We ran SevenNet-0 (machine-learned potential) on NbSi4C5 in I-4m2 (-0.5% axial strain in the [001] direction) and found that its strain energy per atom is 0.146 meV/atom and its uniaxial stress σ (positive in tension) is -0.840 GPa. We ran r²SCAN on Ag3Cu3Sn2 in Pmm2 (+2% biaxial strain in the (001) plane, other dimensions held) (remark: doubtful) and found that its strain energy per atom is 7.605 meV/atom. We ran PET-OMat-S (machine-learned potential) on Ga3AlPSb3 in Cm (under +3.6% shear between [100] and [010]) and found that its strain energy per atom is 2.681 meV/atom and its shearing stress (τ) is 0.874 GPa. When CdZnO2 in P3m1 (-0.75% biaxial strain in the (0001) plane) is calculated with PET-OMat-S+D3(BJ) (machine-learned potential), the strain energy per atom is 0.731 meV/atom and the mean biaxial stress (tension positive) is -1.097 GPa. We ran PET-OMat-S (machine-learned potential) on CrFeAl2Ge2 in P-4m2 (biaxial ε_∥ = +2%, (100) plane) and found that its strain energy per atom is 8.563 meV/atom and its mean biaxial stress (tension positive) is 4.301 GPa. When stannite Cu2CdSnS4 in I-42m (biaxial ε_∥ = +1.2%, (001) plane) is calculated with PBE+D3, the strain energy per atom is 1.480 meV/atom and the mean biaxial stress (tension positive) is 0.890 GPa. When beta-quartz SiO2 (+4.5% strain along [1-100], no Poisson relaxation) is calculated with Tersoff (force field), the strain energy per atom is 13.77 meV/atom and the uniaxial stress σ (positive in tension) is 6.850 GPa. When rock-salt SrTe in Fm-3m (+2.4% uniaxial strain along [001]) is calculated with PBE, the strain energy per atom is 4.333 meV/atom and the uniaxial stress σ (positive in tension) is 1.490 GPa.